formula & space group & system & theory & remark & result \\
\hline
BAs & F-43m & in shear on (110) along [001], other stresses relaxed & DFT (r2SCAN) & - & length of the most stretched B–As bond at 17.5% shear strain 2.248 Å; length of the most stretched B–As bond at 21% shear strain 2.310 Å; length of the most stretched B–As bond at 23.6% shear strain 2.383 Å; length of the most stretched B–As bond at 24.5% shear strain 2.409 Å; length of the most stretched B–As bond at 26.2% shear strain 2.476 Å; length of the most stretched B–As bond at 28% shear strain 3.336 Å \\
a rearranged form of hydroxylated tetragonal SrTiO3(001), SrO-ended, with OH that bridge two Sr and lattice OH, after adsorbing 6.6 HCl per nm² & - & 1.21 nm² cell & r2SCAN+rVV10 & a rebuilt layer, which a real surface needn't reach; from a provisional projection & initial mean ICOHP of the O–Sr back bonds that survive modification, for surface O that ends up lifted and bonded to 1 added H -1.07 eV; ⟨ICOHP⟩ of intact O–Sr back bonds after modification (lifted surface O carrying 1 added H) -1.10 eV \\
a-La2Si2O7 & - & one triplet O2 molecule, at the minimum-energy site of one simulation cell, centre 1.63 Å from the closest atom of the guest-free glass, closest contact O···O = 2.64 Å & r2SCAN+rVV10 & not checked against measurements; a learned potential made the glass; bonds of the glass change; the search can miss sites where the gas takes an electron or reacts & incorporation energy E_inc (free-gas reference, negative means bound) 0.45 eV; solution-energy zero-point correction ΔE_ZPE 0.04 eV \\
perovskite KTaO3:Nb (4 Nb_Ta per 8 f.u.) & - & one quasirandom cell, free-standing (stress-free), SG Cc (No. 9) & DFT (LDA) & not checked against measurements & computed energy band gap 1.90 eV \\
reaction CHCHO* + O* → CHCO* + OH* on the Rh(100) surface & - & - & harmonic transition-state theory on optB88-vdW//rev-vdW-DF2 & the same calculation in rev-vdW-DF2 missed its lab check on barriers & base-10 logarithm of the per-site forward rate constant in s⁻¹ at 200 °C and unit coverages -2.8; base-10 logarithm of the per-site forward rate constant in s⁻¹ at 300 °C and unit coverages -0.1; base-10 logarithm of the per-site forward rate constant in s⁻¹ at 400 °C and unit coverages 1.9; log10 k_b (s⁻¹ per site, unit coverages) at 300 °C -2.3 \\
product complex of the gas-phase ligand exchange Rh(hfac)(CO)2 + Zn(C2H5)2 → Rh(C2H5)(CO)2 + Zn(C2H5)(hfac) & - & singlet; hfac: hexafluoroacetylacetonate & ωB97X-D3(BJ) & - & distance between the Rh and O atoms whose bond is broken in the reaction 3.88 Å; Mayer bond order of the reaction's scissile Rh–O bond 0.00; distance between the Zn and C atoms whose bond is broken in the reaction 2.62 Å; Mayer bond order of the reaction's scissile Zn–C bond 0.21; Rh-C internuclear distance for the bond formed in going from reactants to products 2.12 Å; Mayer bond order of the Rh–C bond formed in the reaction 0.73 \\
oxygen vacancy in amorphous tin–zinc oxide (Sn:Zn atomic ratio 1:2) & - & O environment 1Sn + 3Zn, 6-site mean & hybrid DFT (HSE06) & a learned potential made the glass; not checked against measurements; the RPA puts such levels lower in energy; some of its traps are shallow in r2SCAN, and may ionise in a larger cell & E_c − ε(2+/0) -0.04 eV; (+2/0) charge transition level below the conduction band minimum, after any downhill hop in each charge state -0.18 eV; +2/0 charge transition level below the conduction-band edge, without any site change between charge states 0.10 eV \\
amorphous In-Ga oxide (In:Ga = 3:1) & - & In atom (bonded to 6 O; to 5 O without the defect; 2.59 Å from the defect) at interstitial H (charge +1; as a hydroxyl; nearest metals In at 2.6 Å, In at 2.6 Å, In at 2.6 Å, In at 2.8 Å and In at 3.2 Å) & DFT (r2SCAN) & such values missed their lab check, which had only other elements; a learned potential made the glass; includes a lasting rearrangement of the glass & quadrupole coupling constant C_Q of ¹¹⁵In 392 MHz; quadrupolar asymmetry parameter η_Q 0.29 \\
gaseous PtS & - & name: platinum monosulfide & binary-encounter-Bethe (BEB) theory on G0W0 levels//ωB97X-D3(BJ) & not checked against measurements & total ionization cross section at an incident electron energy of 70 eV 11.3 Å²; total ionization cross section at an incident electron energy of 100 eV 10.8 Å²; total ionization cross section at an incident electron energy of 200 eV 8.45 Å²; total ionization cross section at an incident electron energy of 500 eV 4.93 Å²; total ionization cross section at an incident electron energy of 1000 eV 2.98 Å² \\
free-standing (100) nanosheet of β-Ga2O3 (C2/m) containing 6 layers of cations & - & indexed with a = 12.2 Å, b = 3.0 Å, c = 5.8 Å, (2×1) slab, each surface with 5 adsorbed H2O per 35 Å² & r2SCAN+rVV10 & not checked against measurements; some molecules are loosely bound and turn easily; sensitive to the arrangement of H; the k-mesh can miss a band edge & ionization energy of the surface with the higher vacuum level 5.76 eV; IE (lower-E_vac face) 5.70 eV; higher-vacuum-level-side electron affinity 2.62 eV; electron affinity relative to the lower of the film's two vacuum levels 2.57 eV; computed energy band gap (counting any surface states) 3.13 eV \\
a-Ta72Ti18N10 & - & generated by melt quenching & r2SCAN on PBEsol geometries & a learned potential made the glass & electronic density of states at the Fermi energy 0.79 states/(eV atom) \\
Mo-O bond breaking by Cl⁻(aq) in MoO3 modeled as a MoO2(OH)-OMoO2OH cluster & - & extra explicit waters: 3, etchant: 1 M, path: new group binds to the metal first & ωB97M-V/C-PCM//B3LYP-D4 & this method missed its lab check; includes the metal's uptake of water; the metal may hold too few waters; forms with a further bridge, which can be much lower, were left out & Gibbs free energy of the reactant complex relative to the separated reactants at 25 °C -45.8 kJ/mol; Gibbs free energy of the first transition state (Mo-Cl bond formation) relative to the separated reactants at 25 °C -37.6 kJ/mol; Gibbs free energy of the intermediate (bond intact, new non-water ligand on the metal) relative to the separated reactants at 25 °C -43.6 kJ/mol; Gibbs free energy of the product complex relative to the separated reactants at 25 °C -16.5 kJ/mol \\
hydroxylated α-Al2O3(0001), with 15.3 bridging OH per nm² & - & reaction OH* + H2O2 → OOH* + H2O (surface group's replacement), 1.37 nm² cell & transition-state theory on RPBE//r2SCAN+rVV10 & not checked against measurements; a lower path may exist; the product isn't quite the equation's & log10 of the first-order rate constant in s⁻¹ for barrier crossing from the adsorbed state at 100 °C -24.1; log10 of the first-order rate constant in s⁻¹ for barrier crossing from the adsorbed state at 200 °C -16.1; log10 of the first-order rate constant in s⁻¹ for barrier crossing from the adsorbed state at 300 °C -11.0; log10 of the first-order rate constant in s⁻¹ for barrier crossing from the adsorbed state at 400 °C -7.3 \\
CH3CH(CH3)NCHCH* → CH3CH(CH3)N* + C2H2* on Al-terminated Ni2Al3(10-11) & - & - & optB88-vdW//rev-vdW-DF2 & not checked against measurements & reaction energy E_rxn, non-interacting separate adsorbates -0.60 eV \\
Ir & Fm-3m, #225 & random substitution of iridium by fluorine, c = 2.9/100 per lattice site & r2SCAN on PBEsol geometries & many defects may have changed form on relaxing; not fully relaxed & approximate relative contribution of iridium to the PDOS at E_F 99 %; approximate relative contribution of fluorine to the PDOS at E_F 1 % \\
a Si dangling bond (backed by two Si and one O) with added O near the interface of HfO2/SiO2 on Si(001) & - & 0.5 Å into the Si from interface 4, the lower (001) face of Si against SiO2 & hybrid DFT (HSE06) & one site in one model; the site was built around H, so may be tight; a lower structure may be missing; the passivant also bonds to other atoms; includes a wider rearrangement of the stack; not checked against measurements & defect passivation energy with chemical potentials set by O2 molecules (Fermi energy at Si midgap, negative if exothermic) -3.53 eV; reaction energy for defect + H2O → passivated defect + H2 (negative if exothermic), Fermi level at midgap of Si -0.92 eV \\
gas-phase ligand exchange Ni(CH2CHCH2)Cp + Al(C2H5)3 → Ni(C2H5)Cp + Al(CH2CHCH2)(C2H5)2 & - & - & ωB97M-V//ωB97X-D3(BJ) & not checked against measurements; spin-contaminated & H(TS) − ΣH(isolated starting reactants) at 298 K for step 2 of 2 on the singlet path 74.3 kJ/mol \\
amorphous HfO2 with a surface OH density of 6.7 nm⁻² & - & surface Hf atom (bonded to 6 O, and to Cl of the adsorbate; 1.3 Å below the adsorbate-free surface's top heavy atom) beside reacted SiMe2Cl2 (split into C2H6ClSi (on O) and Cl (on Hf)), adsorbate coverage of 0.84 per nm² & r2SCAN+rVV10 & one small patch, and a learned potential made the glass; other products may be lower & length of the shortest hafnium–oxygen bond 2.03 Å; maximum bond distance r_max(Hf–O) 2.34 Å; surface–adsorbate Hf–Cl bond length 2.53 Å \\
amorphous indium-zinc oxide (2:1 In:Zn) & - & O atom (bonded to 2 In and 1 Zn at 1.90 to 2.08 Å), sample 7, generated by quenching, no defect introduced & HSE06 on r2SCAN geometries & such values missed their lab check; a learned potential made the glass & NQCC C_Q for ¹⁷O 5.57 MHz \\
OH-terminated anatase TiO2(001) with 4.7 terminal OH groups per nm² & - & reaction O-H* + Si2Cl6 → O-Si(SiCl3)Cl2* + HCl (first ligand exchange; SiCl3 = trichlorosilyl), 1.28 nm² surface cell & r2SCAN+rVV10 & not checked against measurements & reaction energy from separated reactants to separated products, best site found -0.65 eV \\
surface-hydroxylated m-ZrO2(-111) (4.5 OH_br/nm²) & - & N atom (bonded to 2 C and Ti, and to Zr of the surface; N-C 1.47 Å, N-Ti 2.05 Å, N-surface Zr 2.38 Å) of intact adsorbed Ti(NMe2)4, adsorbate coverage of 0.75 per nm² & HSE06 ΔSCF on r2SCAN+rVV10 geometries & not checked against measurements; a bond of the surface opens & N 1s core-level shift with respect to N bound to 2 C and Ti in gaseous Ti(NMe2)4 -0.27 eV \\
IrF6* ⟶ IrF5* + F* on a 7.6 nm⁻² I-precovered, Si-terminated IrSi(011) surface (b < a < c) & - & surface cell area 1.57 nm² & rev-vdW-DF2 & this method missed its lab check on clean surfaces' barriers; the layer rearranges into a higher form than its reference, and a lower one may exist; any barrier to entering the layer is left out & E_TS − E(gas-phase reactant) -2.22 eV \\
single Hf adatom at a square-microfacet (A-type) step on the Pd(111) surface & - & - & transition-state theory on PBEsol & the same calculation in r2SCAN+rVV10 missed its lab check on barriers; the adatom is metastable, as it's lower once it enters or rearranges the surface & Γ_edge per path for hops along the step foot at 25 °C 54 s⁻¹; Γ_edge per path for hops along the step foot at 100 °C 7600 s⁻¹; Γ_edge per path for hops along the step foot at 250 °C 2.2e+06 s⁻¹; Γ_edge per path for hops along the step foot at 400 °C 4.9e+07 s⁻¹ \\
α-cristobalite SiO2(101) with 4.9 single silanols per nm² & - & reaction O-SiH2I* + N2O → O-SiHI(OH)* + N2 (oxidant's insertion; following O-H* + SiH2I2 → O-SiH2I* + HI; the grafted Si is bonded to one O of the surface), 1.63 nm² cell & r2SCAN+rVV10 & - & equilibrium length of the product's newly created Si-O bond 1.60 Å; equilibrium length of the product's newly created H-O bond 0.97 Å \\